According to harmonic transition-state theory on rev-vdW-DF2, the surface reaction CHCHCC_ads → CHCHC_ads + C_ads at the Al-terminated (110) surface of Al3Ti (remark: this method missed its lab check on barriers) has a log10 of the rate constant of the forward reaction in s⁻¹ at 200 °C of -0.9, a log10 of the rate constant of the forward reaction in s⁻¹ at 300 °C of 1.5, a log10 of the rate constant of the forward reaction in s⁻¹ at 400 °C of 3.1 and a log₁₀(k_−1/s⁻¹), reverse step, per site with θ = 1 for each reacting adsorbate, T = 300 °C of 5.8. According to harmonic transition-state theory on optB88-vdW//rev-vdW-DF2, the reaction CCF* → CF* + C* on Ir(111) (remark: the same calculation in rev-vdW-DF2 missed its lab check on barriers; the saddle has no imaginary mode on a rigid slab; DFT didn't follow the whole path) has a log10 of the rate constant of the forward reaction in s⁻¹ at 200 °C of 6.9, a log10 of the rate constant of the forward reaction in s⁻¹ at 300 °C of 7.9, a log10 of the rate constant of the forward reaction in s⁻¹ at 400 °C of 8.6 and a log₁₀(k_−1/s⁻¹), reverse step, per site with θ = 1 for each reacting adsorbate, T = 300 °C of -0.5. At the harmonic transition-state theory on optB88-vdW//rev-vdW-DF2 level, the elementary step Al(CH3)3Cl* + * → Al(CH3)3* + Cl* on Rh(111) (remark: the same calculation in rev-vdW-DF2 missed its lab check on barriers; a pose with a barely broken bond is lower; an earlier saddle may be higher; the saddle is mainly another motion than the bond's breaking; further bonds break past the saddle) shows a log10 of the rate constant of the forward reaction in s⁻¹ at 200 °C of 9.1, a log10 of the rate constant of the forward reaction in s⁻¹ at 300 °C of 9.8 and a log10 of the rate constant of the forward reaction in s⁻¹ at 400 °C of 10.2. According to harmonic transition-state theory on RPBE//rev-vdW-DF2, the reaction tmm* + O* → CH2C(CH)CH2* + OH* on Ru(0001) (tmm: trimethylenemethane) has a log10 k_fwd (s⁻¹ per site, unit coverages) at 200 °C of -6.0, a log10 k_fwd (s⁻¹ per site, unit coverages) at 300 °C of -2.6, a log10 k_fwd (s⁻¹ per site, unit coverages) at 400 °C of -0.2 and a log₁₀(k_−1/s⁻¹), reverse step, per site with θ = 1 for each reacting adsorbate, T = 300 °C of 5.0. According to harmonic transition-state theory on r2SCAN+rVV10//rev-vdW-DF2, SiO* → O* + Si* on Al/Rh-terminated RhAl(110) (remark: the same calculation in rev-vdW-DF2 missed its lab check on barriers) has a log10 of the rate constant of the forward reaction in s⁻¹ at 200 °C of 5.2, a log10 of the rate constant of the forward reaction in s⁻¹ at 300 °C of 6.5, a log10 of the rate constant of the forward reaction in s⁻¹ at 400 °C of 7.5, a log₁₀(k_−1/s⁻¹), reverse step, per site with θ = 1 for each reacting adsorbate, T = 300 °C of 10.0 and a log10 of the reactive uptake coefficient per gas-surface collision at T = 300 °C of 0.0. According to harmonic transition-state theory on optB88-vdW//rev-vdW-DF2, the reaction CH2CH* → CH2* + CH* on Ru/Si-terminated CsCl-type RuSi(110) (remark: the same calculation in rev-vdW-DF2 missed its lab check on barriers) has a log10 of the rate constant of the forward reaction in s⁻¹ at 200 °C of -3.3, a log10 of the rate constant of the forward reaction in s⁻¹ at 300 °C of -0.4, a log10 of the rate constant of the forward reaction in s⁻¹ at 400 °C of 1.6 and a log₁₀(k_−1/s⁻¹), reverse step, per site with θ = 1 for each reacting adsorbate, T = 300 °C of 6.6. At the harmonic transition-state theory on rev-vdW-DF2 level, the reaction CHNH* → CNH* + H* on Ni/Si-terminated NiSi(111) (remark: this method missed its lab check on barriers) shows a log10 of the rate constant of the forward reaction in s⁻¹ at 200 °C of -1.8, a log10 of the rate constant of the forward reaction in s⁻¹ at 300 °C of 0.9, a log10 of the rate constant of the forward reaction in s⁻¹ at 400 °C of 2.8 and a log₁₀(k_−1/s⁻¹), reverse step, per site with θ = 1 for each reacting adsorbate, T = 300 °C of 3.0. At the harmonic transition-state theory on r2SCAN+rVV10//rev-vdW-DF2 level, the reaction NH2* → NH* + H* on Mo(110) precovered with 12.5 NH per nm² (1.12 nm² cell) (remark: the same calculation in rev-vdW-DF2 missed its lab check on clean surfaces' barriers; the barrier may be too high, as the path starts above the reactants' lowest state) shows a log10 of the rate constant of the forward reaction in s⁻¹ at 200 °C of 3.2, a log10 of the rate constant of the forward reaction in s⁻¹ at 300 °C of 4.9 and a log10 of the rate constant of the forward reaction in s⁻¹ at 400 °C of 6.2. According to harmonic transition-state theory on rev-vdW-DF2, the elementary step CHNH2* + * → CHNH* + H* on Ni(111) (remark: this method missed its lab check on barriers) has a log10 of the rate constant of the forward reaction in s⁻¹ at 200 °C of 5.9, a log10 of the rate constant of the forward reaction in s⁻¹ at 300 °C of 7.3, a log10 of the rate constant of the forward reaction in s⁻¹ at 400 °C of 8.2 and a log₁₀(k_−1/s⁻¹), reverse step, per site with θ = 1 for each reacting adsorbate, T = 300 °C of 2.9. According to harmonic transition-state theory on rev-vdW-DF2, the reaction NH3* + O* → NH2* + OH* on Si-terminated NbSi2(10-12) (remark: this method missed its lab check on barriers; the surface itself rearranges; the barrier may be too low, as DFT didn't follow the whole path) has a log10 k_fwd (s⁻¹ per site, unit coverages) at 200 °C of 6.3, a log10 k_fwd (s⁻¹ per site, unit coverages) at 300 °C of 7.3 and a log10 k_fwd (s⁻¹ per site, unit coverages) at 400 °C of 8.0. At the harmonic transition-state theory on r2SCAN+rVV10//rev-vdW-DF2 level, chlorine transfer to the surface (SiH3Cl* → SiH3* + Cl*) on tetragonal MoSi2(112) with Si termination and an initial Si adatom density of 16.9 nm⁻² (cell cross-section 1.24 nm^2) (remark: the same calculation in rev-vdW-DF2 missed its lab check on clean surfaces' barriers; the surface itself rearranges; the layer rearranges into a lower form than its reference; the layer has a lower arrangement that the search missed; counts from the reactant's rearranged layer) shows a log10 of the rate constant of the forward reaction in s⁻¹ at 200 °C of 5.0, a log10 of the rate constant of the forward reaction in s⁻¹ at 300 °C of 6.2, a log10 of the rate constant of the forward reaction in s⁻¹ at 400 °C of 7.0 and a log₁₀(k_−1/s⁻¹), reverse step, per site with θ = 1 for each reacting adsorbate, T = 300 °C of -6.8. According to harmonic transition-state theory on r2SCAN+rVV10//rev-vdW-DF2, the reaction Ti(N(CH3)2)2(NH2)Cl2* → Ti(N(CH3)2)2Cl2* + NH2* on N/Ti-terminated TiN(100) (remark: the same calculation in rev-vdW-DF2 missed its lab check on barriers) has a log10 of the rate constant of the forward reaction in s⁻¹ at 200 °C of 0.0, a log10 of the rate constant of the forward reaction in s⁻¹ at 300 °C of 2.3, a log10 of the rate constant of the forward reaction in s⁻¹ at 400 °C of 3.9 and a log₁₀(k_−1/s⁻¹), reverse step, per site with θ = 1 for each reacting adsorbate, T = 300 °C of 5.0.